Ni₃O₆Te (space group #146), AFM, alternating (101̄0) planes by r2SCAN -> crystallographic density D_x 6.417 g/cm^3, average nearest-neighbor distance 1.970 Å
CdPSbSn (space group #160) by PBEsol -> mean atomic volume 29.9 Å3/atom
ZrCo2H4 (space group I41/a) by PBE -> magnetic moment per atom 0.34 μB per atom
fcc Ru by PBEsol -> elastic stiffness coefficient c44 276.0 GPa, ν (Hill average) 0.248, longitudinal sound velocity v_l (polycrystalline) 7.031 km s⁻¹, polycrystalline transverse sound velocity 4.072 km s⁻¹, Debye temperature Θ_D from the average sound velocity 567.2 K [experiment: Ru (A3, P63/mmc): Debye temperature 580 K; Ru (P63/mmc): transverse speed of sound 3668 m/s (polycrystal, 293 K); Ru (hcp, P63/mmc): Poisson's ratio 0.251, longitudinal speed of sound 6530 m/s (293 K)]
tetragonal CrB (space group I41/amd) by PBE -> mean density of states in a window of roughly ±0.2 eV centred on E_F 0.514 states/eV per atom
AlBaHSi (space group #156), under biaxial strain of -1% in the (0001) plane by PBE -> lowest zone-center optical phonon frequency (negative if imaginary) 136.6 cm^-1
TlF, sheet by r2SCAN -> lattice constant a 5.209 Å, unit-cell parameter b 5.209 Å, average nearest-neighbor distance 2.427 Å, distance between the outermost atomic planes 3.185 Å
Al2AsSb (space group Pmm2), on the lattice of Ga2AsSb by r2SCAN -> calculated direct band gap 1.301 eV
Nb₅P₆ (space group #193) by SCAN -> mean density of states in a window of roughly ±0.4 eV centred on E_F 0.473 states/eV per atom
Pt2GeSi (space group Pmc21), +1.5% biaxial strain in the (001) plane by PBE -> distance from Pt to its farthest first-shell neighbor 3.037 Å, lattice strain perpendicular to the (001) planes -1.407 %
AlO₇Si₂Y (space group #5) by PBEsol (remark: doubtful) -> calculated direct band gap 4.872 eV
o-HfO₂ (space group #29), +2.4% (010) biaxial strain, out-of-plane dimension fixed by PBEsol (remark: without LO-TO splitting) -> ω_max(Γ) 713 cm^-1 [experiment: unstrained HfO2 (monoclinic, P21/c): highest zone-centre phonon 774 cm⁻¹ (highest Raman-active mode, Raman spectroscopy)]
Na2CdSnO4 (space group I-4m2), at 3 GPa by HSE06@PBE -> calculated direct band gap 3.463 eV
NbTe₄W, two-dimensional structure by PBEsol -> vacuum work function 4.80 eV
Fe2Co2N (space group P4/mmm), -0.8% biaxial strain in the (001) plane by MACE-MPA-0 (machine-learned potential) -> mean atomic volume 10.4 Å3/atom
CGe₇Sn₈ (space group #216) by r2SCAN (remark: doubtful: it includes the strain energy of another functional's geometry) -> formation energy 0.21 eV atom⁻¹